First-principles data

When a single Pb adatom on monolayer h-BN is calculated with HSE06//r²SCAN+rVV10 (remark: the same calculation in r2SCAN+rVV10 missed its lab check on barriers), the hopping diffusion barrier in the easiest direction is 0.134 eV. When a Ge monomer on Pt(100) is calculated with r²SCAN+rVV10 (remark: this method missed its lab check on barriers), the hopping diffusion barrier in the easiest direction is 1.042 eV. When a single W adatom on Ag(111) under 3% of biaxial tension is calculated with r²SCAN+rVV10 (remark: not checked against measurements), the hopping diffusion barrier in the easiest direction is 0.029 eV. When a single W adatom on Ru(0001) with a quarter monolayer of O is calculated with RPBE (remark: not checked against measurements; the search for paths was incomplete; the adatom is metastable, as it's lower once it enters or rearranges the surface; it may sink or react before it hops; the added element's arrangement is assumed), the hopping diffusion barrier in the easiest direction is 1.686 eV. We ran r²SCAN+rVV10 on B/c-TaN(100) (single adatom, clean distorted surface) (remark: this method missed its lab check on barriers; the adatom is metastable, as it's lower once it enters or rearranges the surface; it may sink or react before it hops; the slab's magnetism may be an artefact; a soft, vacancy-free slab, unlike the real crystal) and found that its hopping diffusion barrier in the easiest direction is 2.077 eV and its hopping diffusion barrier in the second easiest direction is 2.215 eV. When a lone O ad-atom directly on RuO2(110), with no layer in between is calculated with RPBE (remark: the same calculation in r2SCAN+rVV10 missed its lab check on barriers; the slab's magnetism may be an artefact), the hopping diffusion barrier in the easiest direction is 1.338 eV. When an Al monomer on Nb(110) is calculated with PBEsol (remark: the same calculation in r2SCAN+rVV10 missed its lab check on barriers), the hopping diffusion barrier in the easiest direction is 0.300 eV. When a Cr monomer on Au(100) is calculated with PBEsol (remark: the same calculation in r2SCAN+rVV10 missed its lab check on barriers), the hopping diffusion barrier in the easiest direction is 0.795 eV and the barrier for exchange with a surface atom is 0.324 eV. When a lone P ad-atom directly on TaC(100), with no layer in between is calculated with r²SCAN+rVV10 (remark: this method missed its lab check on barriers), the hopping diffusion barrier in the easiest direction is 0.962 eV. We ran RPBE on an individual silver atom adsorbed on the (111) surface of rhodium under an equibiaxial compressive strain of 3% (remark: not checked against measurements) and found that its hopping diffusion barrier in the easiest direction is 0.058 eV. When a single Ni adatom on Cu(100) under 1.5% of biaxial compression is calculated with RPBE (remark: not checked against measurements), the hopping diffusion barrier in the easiest direction is 0.713 eV and the barrier for exchange with a surface atom is 0.828 eV. We ran RPBE on an adsorbed Co monomer on Ti(0001) stretched biaxially by 3% (remark: not checked against measurements; the adatom is metastable, as it's lower once it enters or rearranges the surface; functionals disagree on its spin) and found that its hopping diffusion barrier in the easiest direction is 0.207 eV. When an isolated Pb adatom on Cl-terminated Si(100)-(2×1) (one Cl per dimer atom) is calculated with r²SCAN+rVV10 (remark: this method missed its lab check on barriers; the adatom is metastable, as it's lower once it enters or rearranges the surface; may depend on the cell and k-mesh), the hopping diffusion barrier in the easiest direction is 0.870 eV. When a lone F ad-atom directly on ZrN(100), with no layer in between is calculated with rev-vdW-DF2 (remark: the same calculation in r2SCAN+rVV10 missed its lab check on barriers; the program warned about an electronic state), the hopping diffusion barrier in the easiest direction is 0.556 eV. We ran rev-vdW-DF2 on a single Fe adatom on monolayer WS2 (remark: the same calculation in r2SCAN+rVV10 missed its lab check on barriers) and found that its hopping diffusion barrier in the easiest direction is 0.883 eV. When a single Y adatom on bare TiN(100) is calculated with rev-vdW-DF2 (remark: the same calculation in r2SCAN+rVV10 missed its lab check on barriers; the program warned about an electronic state), the hopping diffusion barrier in the easiest direction is 0.084 eV.